Formula; Space group; System; Theory; Remark; Result
trigonal Mo₂ZrSe₈; P3̄m1, #164; -; HSE06+D3(BJ); -; "calculated minimum vertical band gap 0.698 eV; harmonic mean of the directional hole effective masses 0.463 m_0"
monoclinic C₂H₈CdN₂O₄Te₂; P2₁/c, #14; under 8 GPa pressure; HSE06 hybrid DFT; doubtful; electron effective mass m* 1.18 m_0
monoclinic HgMg₂Se₂Te; Cm, #8; -; HSE06 hybrid DFT; -; "D_calc 5.019 g/cc; average nearest-neighbor distance ⟨d_NN⟩ 2.625 angstrom; a 14.47 angstrom; lattice parameter b 4.386 angstrom; unit-cell edge length c 6.155 angstrom; β angle of the conventional unit cell 115.0 degrees"
SrLiP; P63/mmc; -; DD-RSH-CAM; -; calculated E_g 2.02 eV
C4H9NO4Se; Pc; -; r2SCAN meta-GGA; -; electron effective mass m* 2.46 m_0
InAlPAs; I41md; -; LDA (VWN); -; N(E) within ~0.2 eV of E_F 0.390 states/eV per atom
Sc4AlInSi4; P4/m; +6.75% shear strain between [110] and [001]; DFT (PBEsol); -; "reflectivity at 589 nm 52.96 %; real part of the complex refractive index at 589 nm 4.014; extinction coefficient at 589 nm 2.999; real part of the complex refractive index at 193 nm 1.462; extinction coefficient at 193 nm 2.658"
orthorhombic YSeCl; Pmmn, #59; -; HSE06+D3; -; calculated E_g 3.27 eV
hexagonal CdHgTe₂; P6₃mc, #186; -; DFT (PBEsol); -; bulk elastic modulus 41 GPa
InCuFe2S4; I-42m; on the lattice of InCuFe2Se4; OFR2; -; net spin moment 0.00 μB/atom
tetragonal FeSb₂O₆; P4₂/mnm, #136; -; DFT (PBEsol); -; E_form -1.44 eV/atom
rhombohedral MoBiN₂; R3̄m, #166; -; PBEsol+DMFT; -; "largest persistent d-electron local moment in the paramagnet 0.238 μ_B; largest instantaneous d-shell moment m_inst 1.713 μ_B; mass enhancement m*/m 1.145"
monoclinic WAs₂; C2/m, #12; -; r2SCAN meta-GGA; -; calculated E_g 0.00 eV
tetragonal Al₂CuCoRh₂Ti₂; P4̄m2, #115; -; r2SCAN meta-GGA; -; "longitudinal sound speed in the polycrystalline material 6.323 km/s; transverse sound velocity v_t of the polycrystalline aggregate 3.341 km/s; Debye temperature derived from elastic moduli 466.1 K"
monoclinic AlAu₄Ag₄; Cm, #8; -1% (001) biaxial strain; r2SCAN meta-GGA; -; cell volume per atom 17.0 Å³ per atom
RaO; Fm-3m; -; DFT (PBEsol); -; "shear modulus (VRH average) 32.62 GPa; Young's modulus (Voigt–Reuss–Hill average) 84.68 GPa; c11 121.2 GPa; c12 44.11 GPa; c44 29.19 GPa"